Calculated properties

RbCdScSe3 (P21/m) by r2SCAN+rVV10 -> hole mass (at 4° from [101]) 0.58 m_e, hole mass (along b) 0.95 m_e, hole mass (at 4° from [10−1]) 5.2 m_e
TiVBr6 (P-31m) by r2SCAN+U+rVV10 -> net magnetic moment 0.00 μB per atom
SrLa2Pt2 (P4/mbm) by r²SCAN -> electrons per atom (filled shells, La 5d) 2.2, band centre from the Fermi level (filled shells, La 5d) -2.32 eV, electrons per atom (filled shells, La 4f) 0.2, band centre from the Fermi level (filled shells, La 4f) -2.24 eV, electrons per atom (filled shells, Pt 5d) 9.1, band centre from the Fermi level (filled shells, Pt 5d) -3.27 eV
Sc2CoIr5B2 (P4/mbm) by r²SCAN -> mean Bader charge (Sc) 1.68 e, mean Bader charge (Co) 0.49 e, mean Bader charge (Ir) -0.81 e, mean Bader charge (B) 0.09 e
HgCoV2O7 (C2) by r2SCAN+U shifted to the HSE06 gap -> onset of direct absorption at 1 per μm 3.08 eV, calculated onset above band gap 0.22 eV, onset of direct absorption at 10 per μm 3.59 eV, direct absorption at 589 nm 0.00 per μm, efficiency of an ideal solar cell 0.5 μm thick by direct absorption 4.1 %
K3Y2BiS6 (C2/m) by HSE -> calculated least direct gap 3.89 eV, calculated band gap with spin-orbit coupling 3.12 eV, calculated least direct gap with spin-orbit coupling 3.15 eV
Ca2ScPt4Ga3 (P-4m2) by r²SCAN -> width of hyperbolic range 0.00 eV, mean interband ε2 from 800 to 2500 nm 43
LaZn2Al5 (Immm) by r²SCAN -> volume 18.6 Å³ per atom
VNiAl2 (P4/mmm) by r²SCAN -> states at the Fermi level per eV per atom of its element (V 3d) 0.64, states at the Fermi level per eV per atom of its element (Ni 3d) 0.36, states at the Fermi level per eV per atom of its element (Al 3p) 0.19
Ba3GaAs3 (Pnma) by r2SCAN+rVV10 -> distance to the next valence band 0.00 eV
RbSrOs2O8 (C2/m) by r²SCAN -> magnetisation 0.052 T, spin polarisation at Fermi level -100 %
Sc6SnGe2Se3 (C2/m) by r²SCAN -> formation energy -1.35 eV per atom